Compound, Symmetry, System, Functional, Remark, Result
ZrSe2.25S0.75, No. 11, random solid solution, HSE06, -, "band gap to the lowest conduction band at (0.5, 0, −0.5) on the Brillouin zone boundary 1.36 eV; band gap to the lowest conduction band at (0, 0, 0.5) on the Brillouin zone boundary 1.44 eV"
BiRuSe, P21/c, Cl on Se's site, r²SCAN with HSE06 band edges, further charges may be stable, transition level ε(+/0) measured from the VBM 0.94 eV; transition level ε(+/0) measured down from the CBM 0.01 eV
β-ZnP2, -, "Se incorporated on the P sublattice, 4e site (0.38, 0.57, 0.72)", HSE06, -, transition level ε(+/0) measured from the VBM 0.73 eV; transition level ε(+/0) measured down from the CBM 0.71 eV; transition level ε(0/-) measured from the VBM 1.06 eV; transition level ε(0/-) measured down from the CBM 0.37 eV
CuPt-ordered In2AsP, No. 160, "antisite As on the P sublattice, at the defect's most favorable μ limit", r²SCAN+rVV10 with HSE06 band edges, "Its formation energy is below zero at every Fermi level, so either the crystal takes up this defect in bulk, or a competing phase that would limit it isn't listed", energy of defect formation with the Fermi level at the gap centre -0.18 eV
rhombohedral InSe, -, "Br incorporated on the Se sublattice, Wyck. 3a, frac. coords. 0 0 0.28, most defect-favoring growth limit", r²SCAN+rVV10 with HSE06 band edges, -, E_form at the VBM (q = +1) 0.03 eV; E_form at the VBM (q = 0) 1.16 eV; E_form at the VBM (q = -1) 2.50 eV
monoclinic HfO2, P21/c, Sn on Hf's site next to Ta on Hf's site, r2SCAN, some electrons of Sn_Hf–Ta_Hf(-2) may be the host's own, transition level ε(-/2-) measured from the VBM 4.28 eV
(101)-oriented Ba2Cu3O5 surface, No. 71, "top layer Ba, then O", r2SCAN, -, local moment on the copper atoms nearest the surface 0.17 μB
orthorhombic perovskite SrRuO3, -, isolated Pt impurity, r2SCAN, it replaces Ru; with a chemical potential of -1.27 eV for the replaced atom, ΔH_sol (elemental solute reference) 0.84 eV
(100)-oriented Mg30CdZnO32 surface, No. 123, "top layer Mg6CdZnO8, then Mg8O8, from the bulk band edges", r2SCAN, -, VBM depth below vacuum 4.64 eV
(100)-oriented HfGe2O6 surface, No. 15, "top layer O, then O and Ge, from the bulk band edges", HSE06, -, VBM depth below vacuum 9.34 eV
(001)-oriented Ca2FeRhO6 surface, No. 2, "top layer half a plane of Fe, then O", r2SCAN, -, specific surface energy 1.27 J/m2
CuC2S2O6F6, No. 2, -, r²SCAN+rVV10, -, magnetization M 0.00 μB per atom
BaPt2P3, P21/c, "Si on P's site, site 4e at 0.28 0.62 0.58", r²SCAN with HSE06 band edges, further charges may be stable, transition level ε(+/-) measured from the VBM 0.28 eV; transition level ε(+/-) measured down from the CBM 0.19 eV
Sn(S1−xOx)2 (x = 0.064), No. 164, random solid solution, r²SCAN+rVV10, -, average first-neighbour Sn–S interatomic distance 2.57 angstrom; average first-neighbour Sn–O interatomic distance 2.16 angstrom
(100)-oriented double perovskite Ba2ScNbO6 surface, -, "top layer Ba2O2, then ScNbO4, from the bulk band edges", r2SCAN, -, EA 0.63 eV
wurtzite AlN, P63mc, Ti on Al's site next to interstitial H, r2SCAN, -, metastable transition level ε(2+/+) measured from the VBM 2.30 eV; metastable transition level ε(+/0) measured from the VBM 1.04 eV
(1-11)-oriented C3H9AsN6O4 surface, No. 2, "top layer H, then O", r²SCAN+rVV10, -, direction-averaged surface stress (tensile positive) 0.0 N/m
(111)-oriented Cu2ZnSiTe2Se2 surface, No. 42, "top layer half a plane of Zn, then Te, from the bulk band edges", r2SCAN, -, VBM depth below vacuum 4.37 eV
AgBiCr2O8, No. 82, "Cr self-interstitial, in equilibrium with the host's decomposition products", r²SCAN with HSE06 band edges, "further charges may be stable; By its imaginary polar vibration the perfect crystal would distort at 0 K, and these numbers are for the undistorted form", E_form at the VBM (q = +6) -5.26 eV; E_form at the VBM (q = +5) -5.19 eV; E_form at the VBM (q = +4) -3.67 eV; E_form at the VBM (q = +3) -2.43 eV; E_form at the VBM (q = +2) -1.07 eV; E_form at the VBM (q = +1) 0.66 eV
zinc-blende BeTe, -, Be self-interstitial, DD-RSH-CAM, -, transition level ε(2+/+) measured from the VBM 1.38 eV; transition level ε(2+/+) measured down from the CBM 1.56 eV; transition level ε(+/0) measured from the VBM 1.92 eV; transition level ε(+/0) measured down from the CBM 1.02 eV; transition level ε(0/2-) measured from the VBM 2.11 eV; transition level ε(0/2-) measured down from the CBM 0.83 eV
(001)-oriented CuMgZnF6 surface, No. 102, "top layer CuF2, then MgF2, from the bulk band edges", r2SCAN, -, EA 4.82 eV
(10-1)-oriented CaY2Te2Se2 surface, No. 10, "top layer half a plane of YSe2, then Te, from the bulk band edges", r²SCAN+rVV10, -, VBM depth below vacuum 5.89 eV
Be2Ge2AsP3, C2, "(100) surface, ending in half a plane of AsP over BeGe, from the bulk band edges", HSE06, -, VBM depth below vacuum 5.78 eV
(010)-oriented Cu2ZnSiSe2S2 surface, No. 42, "top layer half a plane of Cu, then Se", r2SCAN, -, calculated surface electronic gap 1.21 eV
Ga2GeO5, Cmcm, "Mg on Ga's site, in the growth that favours it most", r²SCAN with HSE06 band edges, further charges may be stable, E_form at the VBM (q = +1) 2.25 eV; E_form at the VBM (q = 0) 1.60 eV; E_form at the VBM (q = -1) 2.98 eV
Hf6C5N, C2/m, -, r2SCAN, -, Fermi-level DOS including spin-orbit effects 0.14 per eV per atom; cohesive energy with SOC 7.85 eV/atom
CrO(PO4), P4/n, -, HSE06, -, calculated bandgap in the monolayer limit 3.77 eV
Mg2TeS, No. 156, missing Te atom, r²SCAN+rVV10 with HSE06 band edges, further charges may be stable, "PL FWHM (300 K, electron capture, initial charge +1) 0.50 eV"
Mg17GaAl11, Cm, "(110) surface, ending in 2 Mg over 2 Al and, on the other side, ending in 2 Mg over GaAl", r2SCAN, -, average surface formation energy 0.70 J/m2; mean tensile surface stress averaged over in-plane directions 1.4 N/m
MgMn3Rh4, No. 47, "Rh diffusion via vacancies, path: the easiest", r²SCAN on a learned potential's paths, -, diffusion barrier 2.43 eV
(001)-oriented MgGa2TeSe3 surface, No. 1, "top layer half a plane of Ga, then Te, from the bulk band edges", r²SCAN+rVV10, -, EA 3.50 eV
Sr2GaWO6, P21/c, "(100) surface, ending in half a plane of Ga over O, from the bulk band edges", r²SCAN+U, -, VBM depth below vacuum 3.90 eV